{"compound": "Mg3ZnO4", "space_group": "Pm-3m", "system": "(210) surface", "method": "r2SCAN", "surface energy [J/m^2]": 1.68}
{"compound": "As5 Rb1 Th4(0001) surface", "space_group": "R-3m, no. 166", "system": "another cut of the same face", "method": "PBE", "surface energy [J/m^2]": 0.64}
{"compound": "La1 Pt1(111) surface", "space_group": "Pmma, no. 51", "method": "r2SCAN+rVV10", "surface energy [J/m^2]": 1.05}
{"compound": "As1 Ge7 Pb1 Pd1(0001) surface", "space_group": "P3m1, no. 156", "method": "r2SCAN+rVV10", "surface energy [J/m^2]": 0.25}
{"compound": "rock salt LaAs(100) surface", "method": "PBE", "surface energy [J/m^2]": 0.56}
{"compound": "B2 Cs1 Pt2(001) surface", "space_group": "I4/mmm, no. 139", "system": "another cut of the same face", "method": "r2SCAN+rVV10", "surface energy [J/m^2]": 0.80}
{"compound": "B6 Ta1 W1(10-14) surface", "space_group": "R3m, no. 160", "method": "r2SCAN", "surface energy [J/m^2]": 3.33}
{"compound": "Hf2 Tl1(001) surface", "space_group": "P4/nmm, no. 129", "method": "r2SCAN+rVV10", "surface energy [J/m^2]": 0.73}